Calculated properties

neptunyl fluoride (NpO₂F₂), 2D sheet, bilayer, 0° twist, O atop F | BEEF-vdW | valence band maximum below the vacuum level: 7.80 eV
Ti₂CO (space group P4/mmm, no. 123) | PBEsol+DMFT | maximum PM-phase persistent d-shell moment: 0.160 Bohr magnetons | highest instantaneous on-site magnetic moment of the d electrons: 1.513 Bohr magnetons | quasiparticle mass renormalization: 1.240
VSe₂H, 2D sheet, bilayer, 0° twist, Se atop V | TASK | theoretical bandgap: 1.51 eV
TiMnCo₄Sn₂ (space group P4/mmm, no. 123), superlattice with 1/1 periodicity | r²SCAN | theoretical bandgap: 0.00 eV
LuScSe₄ (space group P4mm, no. 99), superlattice with 1/1 periodicity | PBEsol | cell volume per atom: 20.4 Å3/atom
RbKO₂ (space group Aem2, no. 39), superlattice with 1/1 periodicity | PBEsol (remark: doubtful) | mh* (harmonic average over directions): 6.362 m₀
Sr₃MgSe₂S₂ (space group P4mm, no. 99), superlattice with 2/2 periodicity | PBEsol | effective mass of electrons: 0.39 m₀
rubidium tetrachloromanganate(II) (Rb₂MnCl₄) (space group I4/mmm, no. 139) | LDA (remark: not the ground state) | E_f: -1.87 eV/atom
CrFeIr₂ (space group Pmm2, no. 25) | BEEF-vdW | D(E) averaged from about 0.4 eV below to about 0.4 eV above EF: 0.989 states/eV per atom
KNaCu₂Se₂ (space group P-3m1, no. 164) | HSE06 | E_f: -0.82 eV/atom
InAl₂NP₂ (space group P3m1, no. 156) | HSE12s | 50th-percentile optical transition energy: 5.778 eV
Pd3CuIn (space group C2/c) | r2SCAN+SOC (remark: doubtful: it includes the strain energy of another functional's geometry) | E_f: -0.37 eV/atom
WMoRuRh (space group P4mm), 3 + 3 superlattice | PBEsol | E_f: -0.07 eV/atom
silver dicyanamide (AgC₂N₃) (space group Cmcm, no. 63) | EV93 (remark: doubtful) | mh* (harmonic average over directions): 1.220 m₀
LaPdGa₂ (space group Cmcm, no. 63) | BLYP (remark: doubtful: it includes the strain energy of another functional's geometry) | E_f: -0.71 eV/atom
SrPbH2O2ClBr (space group P3m1), 2 + 2 superlattice | r²SCAN | 50th-percentile optical transition energy: 7.902 eV